DFT results

m-HfO₂(010) between two W(110) contacts (5.6 extra O/nm²), W atom (bonded to 1 O at 1.99 Å and 10 W at 2.64 to 3.28 Å; 2.3 Å from the defect's centre; in the electrode's outer plane) at an O vacancy (1.8 Å into the monoclinic HfO2(010) from the electrode's outer plane) in a stack | PBEsol ΔSCF on r²SCAN geometries (remark: atoms' shifts narrowly missed their lab check; one small model of the interface) | W 4f BE shift vs. the same atom without the defect: -0.28 eV | initial-state component of the W 4f CLS vs. the same atom in the defect-free cell: -0.22 eV | core-hole screening contribution to the W 4f shift with respect to the same atom in the absence of the defect: -0.06 eV